DFT results

K₃YPu₂S₆ (space group C2/m, no. 12) was studied in r²SCAN+rVV10, where its distance to the convex hull equals 0.0 meV per atom, its cohesive energy equals 4.80 eV/atom, its crystallographic density Dx equals 4.65 g/cm3 and its ΔHf (incl. SOC) equals -2.039 eV/atom.
Within DFT (r2SCAN), Y₃Mg₂Pd₃ (space group P6₃/mcm, no. 193) is found to have an Y 4d PDOS at EF (states/eV/Y atom) of 1.16 and a Pd 4d PDOS at EF (states/eV/Pd atom) of 0.14.
Within DFT (r2SCAN), Y2Ir3PtAl4 (space group P-4m2) is found to have a total DOS at the Fermi energy calculated with SOC of 0.47 per eV per atom and a cohesive energy per atom with spin-orbit coupling (SOC) of 5.70 eV/atom.
C₁₂H₂₀N₂O₂S (space group P2₁, no. 4) was studied in r²SCAN+rVV10, where its average net Bader charge per C atom equals 0.33 e, its average net Bader charge per H atom equals 0.04 e, its average net Bader charge per O atom equals -1.22 e, its average net Bader charge per N atom equals -1.39 e and its average net Bader charge per S atom equals 0.38 e.
MgNiSi (space group Pnma, no. 62) was studied in DFT (r2SCAN), where its nearest-neighbour Ni–Si distance equals 2.31 Å and its nearest-neighbour Mg–Ni distance equals 2.69 Å.
Sb-121 Mossbauer data on Sc₂CSb (space group R-3m, no. 166) was studied in DFT (r2SCAN), where its isomer shift at Sb nuclei (InSb standard) equals -0.61 mm/s, its e²qQ for Sb equals 15.04 mm/s, its main component Vzz of the EFG tensor at Sb equals -34.3 ×10²¹ V/m² and its (Vxx − Vyy)/Vzz at the Sb site equals 0.00.
MgBeSn2P4 (space group I-4) was studied in DFT (r2SCAN), where its hydrostatic pressure coefficient of the energy gap equals 31.4 meV/GPa, its computed volumetric deformation potential of the energy gap equals -2.20 eV, its computed change in the smallest direct energy gap per unit volumetric strain equals -2.32 eV and its bulk modulus equals 70.1 GPa.
Within r²SCAN+rVV10, Tl(H₂S)(SH) (space group P-1, no. 2) is found to have a hole eff. mass (9° from [111]) of 0.84 m_0, an effective hole mass along a direction tilted 22° from the normal to the b–c plane of 1.4 m_0 and a hole eff. mass (17° from [11−1]) of 3.5 m_0.